{"formula": "yttrium iron gallium carbide (YFe2GaC)", "sg": "Cmcm", "xc": "DFT (PBEsol)", "net magnetization [Bohr magnetons per atom]": 0.0}
{"formula": "chromium beryllium tin antimonide (CrBe7Sn8Sb16)", "sg": "I-4", "xc": "DFT (r2SCAN)", "remark": "the magnetic order is undecided", "net magnetization [Bohr magnetons per atom]": 0.1}
{"formula": "Pr2Co2Al", "sg": "Immm", "xc": "DFT (r2SCAN)", "remark": "4f moments left out", "net magnetization [Bohr magnetons per atom]": 0.5}
{"formula": "DyPoBr", "sg": "Pmmn", "xc": "r2SCAN+rVV10", "remark": "4f moments left out", "net magnetization [Bohr magnetons per atom]": 0.0}
{"formula": "yttrium zirconium germanide (YZrGe)", "sg": "P4/nmm", "xc": "r2SCAN+rVV10", "net magnetization [Bohr magnetons per atom]": 0.0}
{"formula": "Cu8Ti15SiO40", "sg": "P1", "xc": "hybrid DFT (HSE06)", "remark": "the magnetic order is undecided", "net magnetization [Bohr magnetons per atom]": 0.0}
{"formula": "ScMg2Rh3", "sg": "P-3m1", "xc": "DFT (r2SCAN)", "net magnetization [Bohr magnetons per atom]": 0.0}
{"formula": "Ba4Sb2O", "sg": "I4mm", "xc": "hybrid DFT (HSE06)", "net magnetization [Bohr magnetons per atom]": 0.0}
{"formula": "Ca12Bi7GaGe12O48", "sg": "R-3", "xc": "r2SCANh", "net magnetization [Bohr magnetons per atom]": 0.0}
{"formula": "palladium indium antimonide (Pd8InSb2)", "sg": "C2/m", "xc": "DFT (r2SCAN)", "net magnetization [Bohr magnetons per atom]": 0.0}
{"formula": "Sr3Co2O7", "sg": "Ccce", "xc": "DFT (r2SCAN)", "remark": "the magnetic order is undecided", "net magnetization [Bohr magnetons per atom]": 0.4}
{"formula": "Dy-Fe-Co compound Dy2FeCo2", "sg": "Immm", "xc": "DFT (r2SCAN)", "remark": "4f moments left out", "net magnetization [Bohr magnetons per atom]": 0.0}